Calculated properties

Compound & Space group & Theory & Remark & Debye temperature from elastic constants [K] \\
\hline
In$_2$Ni & Fm-3m, No. 225 & PBEsol & - & 270.9 \\
Al$_5$PtWTi & Pmm2, No. 25 & PBEsol & - & 438.1 \\
TiPbSe$_3$ & P-1, No. 2 & PET-MAD-S 1.6 (machine-learned potential) & - & 166.4 \\
PdZrGeSi & Pmn2$_1$, No. 31 & PBEsol & - & 268.2 \\
Ca$_4$PBiBrCl & P2/m, No. 10 & SevenNet-0+D3(BJ) (machine-learned potential) & - & 200.5 \\
PtSrP$_2$ & P2/m, No. 10 & HISS & - & 310.5 \\
Mg5CdTe3Se3 & Pmm2 & PBEsol & - & 301.3 \\
CaMg5As4 & P-3m1 & LDA & - & 361.0 \\
ScFeB2O6 & R-3 & PBEsol & not the ground state & 736.9 \\
ZnCaBaAs$_2$ & Cmc2$_1$, No. 36 & MACE-MPA-0+D3(BJ) (machine-learned potential) & - & 271.4 \\
Sr2TeH2 & I4/mmm & PBEsol & - & 268.8 \\
SnHgCu$_2$SSe$_3$ & Cm, No. 8 & PET-MAD-S 1.6 (machine-learned potential) & - & 213.9 \\